transition-state theory on r2SCAN+rVV10 predicts that the reaction MoO2Br* + H2 → MoHOBr(OH)* on amorphous SiO<sub>2</sub> (4.1 OH per nm²) that has undergone O-H* + MoO<sub>2</sub>Br<sub>2</sub> → O-MoO<sub>2</sub>Br* + HBr (surface cell area 1.45 nm², p = 10 Pa) (remark: not checked against measurements; a lower path may exist; one patch of a glass that a learned potential made; the product can fall back, so it assumes a further step that takes 1 s; the slab has a lower form; with estimated vibrations) has a log10 of the net rate per site in s⁻¹, ignoring competing reactions (150 °C) of -13.4, a log10 of the net rate per site in s⁻¹, ignoring competing reactions (250 °C) of -11.9, a log10 of the net rate per site in s⁻¹, ignoring competing reactions (350 °C) of -11.8 and a log10 of the net rate per site in s⁻¹, ignoring competing reactions (450 °C) of -11.8.